Computed values

Crystal  Space group  System  Functional  ⟨dNN⟩ [Å]  Film thickness measured between the outermost atomic centers [Å]  Smallest interatomic separation [Å]
Li3Tl2Br5  C2/m  (010) surface, 4.2 Å film  HSE06  2.564  3.090  2.392
intermetallic TiTaWRu(110)  P4mm  t_film = 17.7 Å  r²SCAN  2.685  15.56  2.592
CsRb2LaF6  C2/m  (010) surface, 7.0 Å film  HSE06  2.441  5.041  2.261
intermetallic RuAl12(001)  Im-3  t_film = 3.7 Å  r²SCAN  2.643  2.759  2.602
Sr2HfTe4  Pbam  (010) surface, 6.6 Å film  HSE06  2.969  5.229  2.849
intermetallic NbRuAu(100)  Cmcm  t_film = 6.1 Å  r²SCAN  2.591  4.763  2.503
ordered Mg0.8Zn0.2Se(100)  I-4m2  t_film = 8.3 Å  HSE06  2.489  6.656  2.420
LaRh2Si2N(100)  I4/mmm  t_film = 4.0 Å  r²SCAN  2.053  2.318  1.787